DFT results

We ran PBE+D3(BJ) on a (10-10)-oriented surface of ordered Mg₀.₅Zn₀.₅O (R-3m, no. 166) (slab thickness = 3.5 Å) and found that its E_vac − E_CBM is 3.59 eV.